Computed values

We ran PBE0-D3(BJ) on gaseous Hf(NMe2)4(NMe3) and found that its shortest Hf-N distance (centre to ligand) is 2.058 Å, its longest Hf-N distance (centre to ligand) is 2.636 Å, its intrinsic atomic orbital charge on the central Hf is 1.36 e and its Bader charge on the central Hf is 2.48 e. When gaseous Hf(NH2)3(NMe2) is calculated with PBE0-D3(BJ) (remark: a structure keeps a stray imaginary mode), the shortest Hf-N distance (centre to ligand) is 2.018 Å, the longest Hf-N distance (centre to ligand) is 2.034 Å, the intrinsic atomic orbital charge on the central Hf is 1.45 e and the Bader charge on the central Hf is 2.50 e. We ran ωB97X-D3(BJ) on gaseous Hf(NMe2)4⁺ (doublet, cation of: tetrakis(dimethylamido)hafnium (TDMAH)) and found that its shortest Hf-N distance (center to ligand) is 2.007 Å, its longest Hf-N distance (center to ligand) is 2.259 Å, its smallest N-Hf-N angle is 102 degrees and its largest N-Hf-N angle is 115 degrees. We ran PBE0-D3(BJ) on gaseous Hf(NCO)(NMe2)3 and found that its shortest Hf-N distance (centre to ligand) is 2.014 Å, its longest Hf-N distance (centre to ligand) is 2.074 Å, its intrinsic atomic orbital charge on the central Hf is 1.39 e and its Bader charge on the central Hf is 2.47 e. We ran PBE0-D3(BJ) on gaseous [Hf(NEtMe)4]2 and found that its shortest Hf-N distance (centre to ligand) is 2.038 Å, its longest Hf-N distance (centre to ligand) is 2.444 Å, its intrinsic atomic orbital charge on the central Hf is 1.37 e, its Bader charge on the central Hf is 2.48 e and its distance between the two central atoms is 3.690 Å. We ran PBE0-D3(BJ) on gaseous Hf(NMe2)4(AsH3) and found that its shortest Hf-N distance (centre to ligand) is 2.026 Å, its longest Hf-N distance (centre to ligand) is 2.049 Å, its Hf-As distance (centre to ligand) is 3.982 Å, its intrinsic atomic orbital charge on the central Hf is 1.37 e and its Bader charge on the central Hf is 2.45 e. We ran ωB97X-D3(BJ) on gaseous Hf(NEt2)4⁺ (doublet, cation of: tetrakis(diethylamido)hafnium) and found that its shortest Hf-N distance (center to ligand) is 2.007 Å, its longest Hf-N distance (center to ligand) is 2.281 Å, its smallest N-Hf-N angle is 101 degrees and its largest N-Hf-N angle is 116 degrees. When gaseous Hf(NH2)(NMe2)3 (name: amidotris(dimethylamido)hafnium) is calculated with ωB97X-D3(BJ), the shortest Hf-N distance (center to ligand) is 2.041 Å, the longest Hf-N distance (center to ligand) is 2.071 Å, the smallest N-Hf-N angle is 107 degrees and the largest N-Hf-N angle is 112 degrees. When gaseous Hf(NH2)2(NMe2)⁺ (singlet, cation of: diamido(dimethylamido)hafnium) is calculated with ωB97X-D3(BJ), the shortest Hf-N distance (center to ligand) is 1.968 Å, the longest Hf-N distance (center to ligand) is 1.995 Å, the smallest N-Hf-N angle is 115 degrees and the largest N-Hf-N angle is 116 degrees. We ran ωB97X-D3(BJ) on gaseous Hf(NH2)(NMe2)⁺ (doublet, cation of: amido(dimethylamido)hafnium) and found that its shortest Hf-N distance (center to ligand) is 1.948 Å, its longest Hf-N distance (center to ligand) is 1.969 Å and its N-Hf-N angle is 113 degrees. We ran PBE0-D3(BJ) on gaseous [Hf(NHMe)4]2 and found that its shortest Hf-N distance (centre to ligand) is 2.047 Å, its longest Hf-N distance (centre to ligand) is 2.535 Å, its intrinsic atomic orbital charge on the central Hf is 1.37 e, its Bader charge on the central Hf is 2.52 e and its distance between the two central atoms is 3.189 Å.